| Compound | Space group | System | Theory | Remark | Result |
|---|---|---|---|---|---|
| amorphous InGaZnO4 of low density (4.75 g/cm³) | - | O atom (bonded to 1 In and 2 Ga at 1.81 to 2.14 Å), defect-free, quenched sample 3 | LAK on r²SCAN geometries | such values missed their lab check; a learned potential made the glass | ¹⁷O C_Q 4.85 MHz |
| bare Ru(0001) | - | reaction Hf(NMe2)4 → Hf(NMe2)3* + NMe2* (Hf(NMe2)4 = tetrakis(dimethylamido)hafnium), 1.01 nm² cell, gas at 10 Pa | transition-state theory on r²SCAN+rVV10 | this method missed its lab check on sticking probabilities; crowded by its periodic images; the product can fall back, so it assumes a further step that takes 1 s; with estimated vibrations | log10 of the net turnover frequency in s⁻¹ at 150 °C, neglecting competing reactions 0.4; log10 of the net turnover frequency in s⁻¹ at 250 °C, neglecting competing reactions 0.3; log10 of the net turnover frequency in s⁻¹ at 350 °C, neglecting competing reactions 0.2; log10 of the net turnover frequency in s⁻¹ at 450 °C, neglecting competing reactions 0.2 |
| diamond (carbon) | - | substitutional Ga dopant (Ga_C), most stable configuration of each charge state | HSE | - | lowest eigenvalue of the elastic dipole tensor in charge state 0 (positive for lattice expansion) 25.0 eV; median of the three elastic dipole tensor eigenvalues for the defect with charge 0 (positive when the crystal tends to expand) 34.6 eV; largest eigenvalue of the defect force-dipole tensor at charge 0 (positive when the defect expands the lattice) 34.6 eV |
| Ni-Al compound Ni5Al3 | No. 65 | stoichiometric, a < b | PBEsol + transition-state theory with r²SCAN vibrations | the same calculation in r2SCAN missed its lab check on diffusion in compounds; a lower path may exist | local Arrhenius slope −k_B ∂ln D/∂(1/T) at 300 °C for net-transport, non-tracer D of whole formula units along a 3.65 eV; log10[D_f.u. (cm² s⁻¹)] for net mass transport, not tracer diffusion, at 100 °C, ∥ a -49.2; log10[D_f.u. (cm² s⁻¹)] for net mass transport, not tracer diffusion, at 300 °C, ∥ a -32.0; log10[D_f.u. (cm² s⁻¹)] for net mass transport, not tracer diffusion, at 400 °C, ∥ a -27.3 |